{"compound": "hydroxylated α-cristobalite SiO2(101) (single silanols, 4.9 OH/nm²)", "system": "band of the Si-O stretch of OH bonded to Si (mixed with the motion of the slab's own bonds; the higher in wavenumber of 2 such; one mode per cell) at the reacting site after the step O-H* + SiMe2(NMe2)2 → O-SiMe2(NMe2)* + HNMe2, supercell cross-section 1.6 nm²", "method": "rev-vdW-DF2", "remark": "the product may have lower forms", "mean bond distance of the stretching bonds [Å]": 1.629}
{"compound": "bare Si(100), with buckled dimers (p(2×2))", "system": "band of the Si-N stretch of N bonded to two C and Si (mixed with the motion of the slab's own bonds; symmetric N-C stretch of CH3 bonded to N; one mode per cell) at the reacting site after the step SiMe3(NMe2) → SiMe3* + NMe2*, 1.2 nm² cell", "method": "rev-vdW-DF2", "remark": "the product may have lower forms", "mean bond distance of the stretching bonds [Å]": 1.744}